Calculated properties

crystal	space group	case	functional	remark	result
SrCaFe2O6	P4/mmm	-1.5% biaxial strain in the (100) plane	DFT (PBE)	doubtful	strain-induced change in total energy 3.639 meV/atom
ordered SnS$_{1.5}$Se$_{0.5}$	-	nanosheet, under an in-plane biaxial strain of +3%	HSE06@PBE	-	calculated band gap 1.93 eV
GaAlSb2	Cm	+0.8% biaxial strain in the (001) plane	DFT-LDA	doubtful: the gap is so narrow that the bands may be inverted	hole conductivity effective mass (directional harmonic mean) 0.108 m0
ordered W$_{0.75}$Mo$_{0.25}$Se$_{2}$	Imm2	-	PBE+D3(BJ)	-	longest Mo–neighbour distance in the first coordination sphere 2.534 angstrom